r2SCAN-D4//ωB97X-D3(BJ) run on gas-phase dissociative ionization e⁻ + Zr(MeCp)2(OMe) → Zr(MeCp)2 + OCH3⁺ (rearranged) + 2 e⁻ (remark: not checked against measurements) finished: reaction threshold energy from thermochemistry at 0 K = 12.07 eV
PBE0-D3(BJ)//ωB97X-D3(BJ) run on the gas-phase dissociative ionization e⁻ + TaCl4(OSiMe3) → TaCl4⁺ + OSiMe3 + 2 e⁻ (remark: not checked against measurements) finished: reaction threshold energy from thermochemistry at 0 K = 11.96 eV
ωB97M-V//ωB97X-D3(BJ) run on electron-impact dissociative attachment of WOI gas forming WO and I⁻ (remark: not checked against measurements; a ground state's spin is unsure) finished: reaction threshold energy from thermochemistry at 0 K = 0.01 eV
ωB97M-V//ωB97X-D3(BJ) run on the gas-phase dissociative electron attachment e⁻ + AlH2(iPr) → AlH(iPr) + H⁻ (remark: not checked against measurements) finished: reaction threshold energy from thermochemistry at 0 K = 2.86 eV
CCSD(T)//ωB97X-D3(BJ) run on the gas-phase dissociative ionization e⁻ + AlCl2(OMe) → AlCl2 + OCH3⁺ (rearranged) + 2 e⁻ (remark: not checked against measurements) finished: reaction threshold energy from thermochemistry at 0 K = 12.07 eV
B2GP-PLYP-D3(BJ)//ωB97X-D3(BJ) run on dissociative ionization of gas-phase CFClBrI by electron impact to give CFBrI⁺ + Cl + 2e⁻ (remark: this method's mean absolute error is over its lab check's limit) finished: reaction threshold energy from thermochemistry at 0 K = 10.84 eV
B2GP-PLYP-D3(BJ)//ωB97X-D3(BJ) run on B(OH)2⁺ + B(OH)2 + 2e⁻ channel in electron ionization of gaseous B2(OH)4, parent molecule: tetrahydroxydiboron (remark: not checked against measurements) finished: reaction threshold energy from thermochemistry at 0 K = 11.05 eV
B2GP-PLYP-D3(BJ)//ωB97X-D3(BJ) run on dissociative ionization of gas-phase ZrCl4(OH2) by electron impact to give ZrCl3(OH2)⁺ + Cl + 2e⁻ (remark: not checked against measurements) finished: reaction threshold energy from thermochemistry at 0 K = 11.16 eV
r2SCAN-D4//ωB97X-D3(BJ) run on gas-phase dissociative electron attachment e⁻ + Ta(NtBu)(NEtMe)3 → Ta(NEtMe)3 + NtBu⁻ (remark: not checked against measurements) finished: reaction threshold energy from thermochemistry at 0 K = 5.87 eV
PBE0-D3(BJ)//ωB97X-D3(BJ) run on gas-phase ion-pair formation e⁻ + Ru(C6H6)(chd) → Ru(chd)⁻ + C6H6⁺ + e⁻, chd: 1,3-cyclohexadiene (remark: not checked against measurements) finished: reaction threshold energy from thermochemistry at 0 K = 11.68 eV
ωB97M-V//ωB97X-D3(BJ) run on gas-phase ion-pair formation e⁻ + MoCl(NCMe)2 → MoCl(NCMe)⁻ + MeCN⁺ + e⁻, NCMe: acetonitrile (remark: not checked against measurements; spin-contaminated) finished: reaction threshold energy from thermochemistry at 0 K = 11.52 eV
ωB97M-V//ωB97X-D3(BJ) run on the gas-phase dissociative ionization e⁻ + Ta(SiH3)Cl4 → TaCl4 + SiH3⁺ + 2 e⁻ (remark: not checked against measurements) finished: reaction threshold energy from thermochemistry at 0 K = 9.83 eV
B2GP-PLYP-D3(BJ)//ωB97X-D3(BJ) run on gas-phase dissociative ionization e⁻ + MoCpBr → MoCp + Br⁺ + 2 e⁻ (remark: not checked against measurements) finished: reaction threshold energy from thermochemistry at 0 K = 16.59 eV
PBE0-D3(BJ)//ωB97X-D3(BJ) run on the gas-phase dissociative ionization e⁻ + TaBr4 → TaBr3 + Br⁺ + 2 e⁻ (remark: not checked against measurements; a ground state's spin is unsure) finished: reaction threshold energy from thermochemistry at 0 K = 15.59 eV
r2SCAN-D4//ωB97X-D3(BJ) run on gas-phase ion-pair formation e⁻ + Sn(OtBu)3 → Sn(OtBu)2⁻ + OtBu⁺ (rearranged) + e⁻ (remark: not checked against measurements) finished: reaction threshold energy from thermochemistry at 0 K = 6.66 eV
r2SCAN-D4//ωB97X-D3(BJ) run on the gas-phase dissociative electron attachment e⁻ + CF2Br → CFBr⁻ + F (remark: not checked against measurements) finished: reaction threshold energy from thermochemistry at 0 K = 2.78 eV
r2SCAN-D4//ωB97X-D3(BJ) run on gas-phase dissociative electron attachment e⁻ + IrCp(CO)(N2) → Ir(CO)(N2) + Cp⁻ (remark: not checked against measurements) finished: reaction threshold energy from thermochemistry at 0 K = 1.75 eV
PBE0-D3(BJ)//ωB97X-D3(BJ) run on the gas-phase dissociative ionization e⁻ + CoO(OH) → Co(OH) + O⁺ + 2 e⁻ (remark: not checked against measurements) finished: reaction threshold energy from thermochemistry at 0 K = 18.20 eV
B2GP-PLYP-D3(BJ)//ωB97X-D3(BJ) run on Br⁻ formation from gaseous MnOBr2 by electron-induced ion-pair dissociation, leaving a rearranged MnOBr⁺ fragment (remark: not checked against measurements; spin-contaminated) finished: reaction threshold energy from thermochemistry at 0 K = 7.95 eV
PBE0-D3(BJ)//ωB97X-D3(BJ) run on electron-impact dissociative attachment of BFI2 gas forming BI2 and F⁻ (remark: not checked against measurements) finished: reaction threshold energy from thermochemistry at 0 K = 3.50 eV
PBE0-D3(BJ)//ωB97X-D3(BJ) run on gas-phase dissociative ionization e⁻ + n-C5H12 → CH3CH2CHCH2CH3 + H⁺ + 2 e⁻, parent molecule: pentane finished: reaction threshold energy from thermochemistry at 0 K = 17.62 eV
PBE0-D3(BJ)//ωB97X-D3(BJ) run on the gas-phase dissociative electron attachment e⁻ + ZrCl4(PMe3) → ZrCl4⁻ + PMe3 (remark: not checked against measurements) finished: reaction threshold energy from thermochemistry at 0 K = -0.47 eV
B2GP-PLYP-D3(BJ)//ωB97X-D3(BJ) run on gas-phase dissociative electron attachment e⁻ + ZnEt(NMe2) → Zn(NMe2)⁻ + C2H5 (remark: not checked against measurements) finished: reaction threshold energy from thermochemistry at 0 K = 1.56 eV
PBE0-D3(BJ)//ωB97X-D3(BJ) run on dissociative ionization of gas-phase WF4(NH2) by electron impact to give WF3(NH2)⁺ + F + 2e⁻ (remark: not checked against measurements) finished: reaction threshold energy from thermochemistry at 0 K = 12.91 eV
PBE0-D3(BJ)//ωB97X-D3(BJ) run on gas-phase dissociative ionization e⁻ + C2F5CH=CH2 → CH2CHCF2 + CF3⁺ + 2 e⁻, parent molecule: 3,3,4,4,4-pentafluoro-1-butene finished: reaction threshold energy from thermochemistry at 0 K = 12.32 eV
B2GP-PLYP-D3(BJ)//ωB97X-D3(BJ) run on ionizing collision of an electron with a free SiHF molecule producing SiF + H⁺ + 2e (remark: not checked against measurements) finished: reaction threshold energy from thermochemistry at 0 K = 16.63 eV
r2SCAN-D4//ωB97X-D3(BJ) run on gas-phase dissociative electron attachment e⁻ + SiCl2(NEt2) → SiCl2⁻ + NEt2 (remark: not checked against measurements) finished: reaction threshold energy from thermochemistry at 0 K = 0.96 eV
B2GP-PLYP-D3(BJ)//ωB97X-D3(BJ) run on the gas-phase dissociative electron attachment e⁻ + SiH3(NCO) → SiH2(NCO)⁻ + H (remark: not checked against measurements) finished: reaction threshold energy from thermochemistry at 0 K = 2.05 eV
ωB97M-V//ωB97X-D3(BJ) run on the gas-phase dissociative electron attachment e⁻ + AlH(OH)2 → AlH(OH)⁻ + OH (remark: not checked against measurements) finished: reaction threshold energy from thermochemistry at 0 K = 4.46 eV
B2GP-PLYP-D3(BJ)//ωB97X-D3(BJ) run on gas-phase ion-pair formation e⁻ + IMe → C5H7N2⁺ (SMILES [CH2]n1[c-][n+](C)cc1) + H⁻ + e⁻, parent molecule: 1,3-dimethylimidazol-2-ylidene (remark: not checked against measurements) finished: reaction threshold energy from thermochemistry at 0 K = 10.20 eV
B2GP-PLYP-D3(BJ)//ωB97X-D3(BJ) run on the gas-phase dissociative ionization e⁻ + CH3CO → CMe + O⁺ + 2 e⁻, parent molecule: acetyl radical (remark: not checked against measurements) finished: reaction threshold energy from thermochemistry at 0 K = 21.45 eV
PBE0-D3(BJ)//ωB97X-D3(BJ) run on gas-phase ion-pair dissociation e⁻ + IrH3 → IrH2⁺ + H⁻ + e⁻ (remark: not checked against measurements) finished: reaction threshold energy from thermochemistry at 0 K = 11.26 eV